Relaxed structures from a DFT study of the reaction Rh(CH2CHCH2)(CO)2* → Rh(CH2CCH2)(CO)2* + H* on Si-terminated MnP-type RhSi(011) (axes b < a < c) precovered with 7.6 I per nm²

They can include metastable forms and reference structures, such as a clean host or a free molecule. Learned potentials proposed many of the starting structures, and made any amorphous part.

A slab (I12Rh48Si48), relaxed in rev-vdW-DF2 with the first 48 atoms held:
108
Lattice="13.2151 0 0 -5.5688 11.9845 0 0 0 27.5" pbc="T T F"
Si 12.645 1.027 6
Si 5.431 1.414 6
Si 7.949 4.023 6
Si 0.735 4.41 6
Si 3.253 7.019 6
Si 9.255 7.406 6
Si -1.443 10.016 6
Si 4.559 10.403 6
Rh 10.353 0.718 6.726
Rh 1.421 2.201 6.726
Rh 5.657 3.714 6.726
Rh 9.94 5.197 6.726
Rh 0.961 6.71 6.726
Rh 5.244 8.194 6.726
Rh -3.735 9.707 6.726
Rh 0.548 11.19 6.726
Rh 3.475 0.243 6.992
Rh 7.711 1.756 6.992
Rh -1.221 3.239 6.992
Rh 3.015 4.752 6.992
Rh 7.298 6.235 6.992
Rh -1.681 7.748 6.992
Rh 2.602 9.231 6.992
Rh 6.838 10.744 6.992
Si 3.701 2.543 7.718
Si 9.702 2.93 7.718
Si -0.995 5.539 7.718
Si 5.006 5.926 7.718
Si 7.524 8.535 7.718
Si 0.31 8.922 7.718
Si 2.828 11.531 7.718
Si -4.386 11.918 7.718
Si 0.161 2.173 8.795
Si 6.162 2.559 8.795
Si 8.68 5.169 8.795
Si 1.466 5.556 8.795
Si 3.984 8.165 8.795
Si -3.23 8.552 8.795
Si -0.712 11.161 8.795
Si 5.289 11.548 8.795
Rh 6.848 0.35 9.521
Rh 11.084 1.863 9.521
Rh 2.152 3.346 9.521
Rh 6.388 4.859 9.521
Rh -2.544 6.343 9.521
Rh 1.692 7.856 9.521
Rh 5.975 9.339 9.521
Rh -3.004 10.852 9.521
Rh 4.233 1.394 9.757
Rh 8.436 2.928 9.756
Rh -0.469 4.418 9.798
Rh 3.768 5.931 9.797
Rh 8.056 7.386 9.756
Rh -0.956 8.92 9.756
Rh 3.354 10.411 9.799
Rh 7.591 11.923 9.798
Si 9.066 0.74 10.541
Si 1.981 1.044 10.54
Si 4.46 3.699 10.523
Si 10.428 4.106 10.523
Si -0.328 6.732 10.541
Si 5.806 7.035 10.54
Si 8.284 9.69 10.524
Si 1.036 10.098 10.525
Si 11.681 0.814 11.56
Si 0.946 3.446 11.559
Si 2.289 6.805 11.56
Si 4.77 9.438 11.56
Si 5.686 0.449 11.666
Si 6.967 3.849 11.666
Si 9.51 6.444 11.667
Si -2.423 9.841 11.668
Rh -1.337 3.157 12.298
Rh 2.989 4.613 12.298
Rh 2.488 9.149 12.3
Rh 6.812 10.605 12.299
Rh 3.362 0.175 12.386
Rh 7.698 1.626 12.384
Rh 7.186 6.169 12.385
Rh -1.693 7.619 12.388
Rh 5.017 2.669 12.539
Rh 9.261 4.178 12.54
Rh 8.842 8.662 12.541
Rh -0.13 10.17 12.543
Rh 0.705 1.173 12.552
Rh 0.329 5.628 12.552
Rh 4.529 7.163 12.554
Rh 4.151 11.62 12.552
Si 9.988 1.93 13.179
Si 2.671 2.382 13.177
Si 0.597 7.922 13.18
Si 6.497 8.374 13.177
Si 5.262 4.957 13.344
Si -1.982 5.363 13.346
Si -4.131 10.952 13.344
Si 1.843 11.356 13.346
I -0.846 1.969 14.735
I 1.707 4.555 14.737
I 2.978 7.96 14.737
I 5.529 10.549 14.734
I 4.262 1.3 14.953
I 8.346 2.921 14.961
I 8.087 7.303 14.964
I -1.045 8.911 14.966
I 5.329 4.909 15.91
I -2.044 5.403 15.911
I -4.063 10.918 15.91
I 1.783 11.398 15.912
